Ca2La2MgTi3O12 (space group P1)
functional: HSE06
calculated band gap: 3.97 eV